| formula | symmetry | system | functional | result |
|---|---|---|---|---|
| MgZnSe₂ | R3m | (112̄0) face, 4.1 Å thick film | r2SCAN | ionization energy 6.4 eV |
| WP2 | C2/m | (110) surface, 5.8 Å film | PBEsol | density of states within about 0.2 eV of the Fermi level 0.529 states/eV per atom |
| WO₂ | P6₃/mmc | nanosheet, 3L | PBE0@PBE | ionization energy 6.9 eV |
| Ga₃Al₂As₄Sb | Cm | point defect Pb_{Ga} (site 1 of 3), substitution level 1/9 | PBE | lattice constant a 7.237 Å; lattice constant b 4.178 Å; lattice constant c 17.11 Å; mean distance from the doped site to its 4 nearest neighbours 2.784 Å; change in volume per atom 2.814 % |